With r2SCAN, we obtain for trigonal Sr2CaAg3 in P-3m1, No. 164 an occupation n_4d per Ag atom of 9.9 and a mean energy of the filled silver 4d states measured from the Fermi level of -4.96 eV.

Calculations on orthorhombic ordered In0.4Ga0.6 in Fdd2, No. 43 with r2SCAN yield an optical dielectric constant (real part, 633 nm) of -41 and an imaginary relative permittivity (2nk) at 633 nm of 28.

With r2SCAN+U, we obtain for orthorhombic CsMn2V2O7Cl in Pma2, No. 28 an abs(C_Q) for V of 3.14 MHz, a maximum vanadium nuclear quadrupole resonance (NQR) frequency of 0.662 MHz, a main component V_zz of the EFG tensor at Cl of -6.82 ×10²¹ V/m², a η_Q(Cl) of 0.74, an abs(C_Q) for Cl of 13.5 MHz and a maximum chlorine nuclear quadrupole resonance (NQR) frequency of 7.32 MHz.

With r2SCAN+rVV10, we obtain for Ba6SbS2Br3 in C2/m a DOS at E_F with SOC of 0.35 per eV per atom.